Calculated properties

Within r2SCAN+U+rVV10, Br$_7$ClTi$_3$ (space group Cm) is found to have an in-plane m$_e$* of 2.7 m0, an electron density-of-states effective mass of 3.0 m0, an effective DOS N$_c$ (T = 300 K) of 1.3e+20 per cm³, an energy separation to the next conduction band of the same spin of 0.08 eV, a ΔE from CBM to opposite-spin CBM of 0.73 eV and a hole effective mass m$_p$* of 1.8 m0.

C$_2$H$_7$MnO$_8$P (space group P2$_1$/c) was studied in r2SCAN+U+rVV10, where its in-plane m$_e$* equals 11 m0, its electron density-of-states effective mass equals 8.8 m0, its effective DOS N$_c$ (T = 300 K) equals 6.6e+20 per cm³, its energy separation to the next conduction band of the same spin equals 0.01 eV, its hole effective mass m$_p$* equals 21 m0 and its hole effective mass parallel to the layers equals 14 m0.

AgCl$_4$Mg (space group P2$_1$/c) was studied in r2SCAN+rVV10, where its in-plane m$_e$* equals 9.6 m0, its electron density-of-states effective mass equals 10 m0, its effective DOS N$_c$ (T = 300 K) equals 8.2e+20 per cm³, its energy separation to the next conduction band of the same spin equals 0.00 eV, its hole effective mass m$_p$* equals 4.1 m0 and its hole effective mass parallel to the layers equals 3.0 m0.

HgITe (space group C2/m) was studied in r2SCAN+rVV10, where its in-plane m$_e$* equals 0.19 m0, its electron density-of-states effective mass equals 0.31 m0, its effective DOS N$_c$ (T = 300 K) equals 4.4e+18 per cm³, its energy separation between the two lowest conduction bands equals 0.63 eV, its hole effective mass m$_p$* equals 0.45 m0 and its hole effective mass parallel to the layers equals 0.34 m0.

Within r2SCAN+U+rVV10, Cl$_{12}$Mg$_5$Mn (space group C2/m) is found to have an in-plane m$_e$* of 3.6 m0, an electron density-of-states effective mass of 8.0 m0, an effective DOS N$_c$ (T = 300 K) of 5.7e+20 per cm³, an energy separation to the next conduction band of the same spin of 0.01 eV, a ΔE from CBM to opposite-spin CBM of 0.66 eV and a hole effective mass m$_p$* of 17 m0.

Within r2SCAN+rVV10, C9H16DyNaO9 (space group P-1) is found to have an in-plane m$_e$* of 3.2 m0, an electron density-of-states effective mass of 4.6 m0, an effective DOS N$_c$ (T = 300 K) of 2.5e+20 per cm³, an energy separation between the two lowest conduction bands of 0.09 eV, a hole effective mass m$_p$* of 37 m0 and a hole effective mass parallel to the layers of 28 m0.

Within r2SCAN+rVV10, AlBiIn$_2$Se$_6$ (space group C2/c) is found to have an in-plane m$_e$* of 0.31 m0, an electron density-of-states effective mass of 0.83 m0, an effective DOS N$_c$ (T = 300 K) of 1.9e+19 per cm³, an energy separation between the two lowest conduction bands of 0.47 eV, a hole effective mass m$_p$* of 1.6 m0 and a hole effective mass parallel to the layers of 1.9 m0.

indium oxychloride (space group Pmmn) was studied in r2SCAN+rVV10, where its in-plane m$_e$* equals 0.32 m0, its electron density-of-states effective mass equals 0.35 m0, its effective DOS N$_c$ (T = 300 K) equals 5.1e+18 per cm³, its energy separation between the two lowest conduction bands equals 2.57 eV, its hole effective mass m$_p$* equals 1.7 m0 and its hole effective mass parallel to the layers equals 1.2 m0.

Br$_5$ITl$_2$V (space group Imm2) was studied in r2SCAN+U+rVV10, where its in-plane m$_e$* equals 1.2 m0, its electron density-of-states effective mass equals 2.3 m0, its effective DOS N$_c$ (T = 300 K) equals 8.5e+19 per cm³, its energy separation to the next conduction band of the same spin equals 0.10 eV, its hole effective mass m$_p$* equals 0.86 m0 and its hole effective mass parallel to the layers equals 0.92 m0.

Within r2SCAN+rVV10, Pr(HPO3)(H2PO2)·2H2O (space group P212121) is found to have an in-plane m$_e$* of 1.3 m0, an electron density-of-states effective mass of 3.5 m0, an effective DOS N$_c$ (T = 300 K) of 1.6e+20 per cm³, an energy separation between the two lowest conduction bands of 0.00 eV, a hole effective mass m$_p$* of 3.1 m0 and a hole effective mass parallel to the layers of 2.1 m0.

Within r2SCAN+rVV10, Fe$_2$Se$_3$V (space group P2$_1$/m) is found to have an in-plane m$_e$* of 6.5 m0, an electron density-of-states effective mass of 6.5 m0, an effective DOS N$_c$ (T = 300 K) of 4.2e+20 per cm³, an energy separation to the next conduction band of the same spin of 0.20 eV, a hole effective mass m$_p$* of 0.55 m0 and a hole effective mass parallel to the layers of 0.40 m0.

Within r2SCAN+rVV10, Br$_4$PuTl (space group C2/m) is found to have an in-plane m$_e$* of 5.1 m0, an electron density-of-states effective mass of 8.2 m0, an effective DOS N$_c$ (T = 300 K) of 5.9e+20 per cm³, an energy separation to the next conduction band of the same spin of 0.24 eV, a ΔE from CBM to opposite-spin CBM of 1.67 eV and a hole effective mass m$_p$* of 50 m0.